formula, space group, theory, CBM effective mass [mₑ]
As5Ga6P, "C2, monoclinic", r2SCAN meta-GGA, 0.06